First-principles data

formula & space group & theory & electron density of states mass [m_e] & effective density of conduction states at 300 K [per cm³] & distance to the next conduction band [eV] & hole mass [m_e] & hole density of states mass [m_e] & effective density of valence states at 300 K [per cm³] \\
\hline
Cs3LiCe2Se6 & C2/m & r2SCAN+rVV10 & 27 & 3.4e+21 & 0.00 & 2.6 & 7.6 & 5.3e+20 \\